formula & space group & system & theory & Seebeck coefficient at 600 K (doping 1e+18 per cm³) [μV/K] & Seebeck coefficient at 600 K (doping 1e+19 per cm³) [μV/K] & Seebeck coefficient at 600 K (doping 1e+20 per cm³) [μV/K] & Seebeck coefficient at 600 K (doping 1e+21 per cm³) [μV/K] \\
\hline
ErBi2O4Br & P4/mmm & holes & r2SCAN + spin-orbit coupling & 688 & 490 & 296 & 133 \\